Computed values

| Compound | Case | Method | Remark | ⁶⁷Zn isotropic hyperfine parameter A_iso [MHz] | ⁶⁷Zn HFC tensor principal value of least magnitude [MHz] | Principal ⁶⁷Zn hyperfine coupling constant of intermediate magnitude [MHz] | Largest-magnitude ⁶⁷Zn A-tensor principal component [MHz] |
|---|---|---|---|---|---|---|---|
| reduced-density amorphous InGaZnO4 (ρ = 5.24 g cm⁻³) | Zn atom (neighbours O at 1.90, 1.95, 2.03 and 2.30 Å; H at 1.76 Å; nearest metal Ga at 2.90 Å; 1.76 Å from the defect) at interstitial H (charge 0; as H on metal; nearest metals Zn at 1.8 Å, In at 2.7 Å, In at 3.0 Å, Zn at 3.4 Å and Zn at 3.5 Å) | HSE06 on r²SCAN geometries | a learned potential made the glass; the isotropic part lacks core polarization; this form is never the stable one in HSE06 | -24.4 | 0.7 | -31.7 | -42.1 |